DFT results

According to r²SCAN+rVV10, the reaction SiH3Cl(g) → SiH3* + Cl* (dissociative adsorption) at two neighbouring top atoms (bare Si and bare Si) on otherwise H-covered 4H-SiC(0001) (0.98 nm² cell) (remark: its electronic state is in doubt) has a q_Bader of the reacting Cl atom at the TS of -0.78 e. At the r²SCAN+rVV10 level, the reaction MoOCl4 → MoOCl3* + Cl* at a full inhibitor layer of aniline (bound by aniline → C6H6N* + ½ H2; 2.6 per nm²) on clean molybdenum (110) surface (1.54 nm² supercell) (remark: the inhibitors move aside, over an unknown barrier) shows a Bader partial charge on the reacting Cl atom in the transition-state structure of -0.64 e. At the r²SCAN+rVV10 level, the reaction TiCl4 → TiCl3* + Cl* at a full inhibitor layer of bis(dimethylamino)dimethylsilane (bound by SiMe2(NMe2)2 → SiC4H12N* + C2H6N*; 1.1 per nm²) on pristine (100) surface of TiN (1.78 nm² supercell) shows a Bader partial charge on the reacting Cl atom in the transition-state structure of -0.73 e. According to r²SCAN+rVV10, the etch step *Ti + *OH + HCl(g) + H2O(g) → *Ti-Cl + H2O(g) + H2O(g) (HCl turning OH into H2O, with H2O as the proton's relay) on hydroxylated anatase TiO2(001), with 4.7 terminal OH per nm² (1.28 nm² cell) (remark: the saddle covers only a later part of the step) has a net Bader charge on the reacting Cl atom at the saddle point of -0.69 e. According to r²SCAN+rVV10, the etch step ClF3(g) → ClF2 (near the surface, with no covalent bond to it) + F (on 1 S), where the ClF2 is held as an anion (ClF3 breaking its Cl-F bond) on monolayer MoS2 (1.40 nm² surface cell) has a net Bader charge on the reacting Cl atom at the saddle point of 0.83 e and a net Bader charge on the reacting F atom at the saddle point of -0.40 e. At the r²SCAN+rVV10 level, the etch step *NbCl3 + *Cl → NbCl4(g) (the Nb is an adatom, and takes Cl from the terrace) on Nb(110) with its terrace covered by 4.9 Cl per nm² (1.23 nm² surface cell) shows a net Bader charge on the reacting Cl atom at the saddle point of -0.72 e. According to r²SCAN+rVV10, the reaction WCl5 → WCl4* + Cl* at a full inhibitor layer of bis(dimethylamino)dimethylsilane (bound by SiMe2(NMe2)2 → SiC4H12N* + C2H6N*; 1.3 per nm²) on clean tungsten (110) surface (1.48 nm² supercell) has a Bader partial charge on the reacting Cl atom in the transition-state structure of -0.62 e. According to r²SCAN+rVV10, the ligand transfer Cl* + CF3COOH → CF3COO* + HCl, which hands CF3COO to a top Ni atom (originally bonded to 5 Cl) on NiCl₂ (101̄4) (1.44 nm² surface cell) has a net Bader charge on the reacting Cl atom at the saddle point of -0.33 e and a net Bader charge on the reacting H atom at the saddle point of 0.39 e.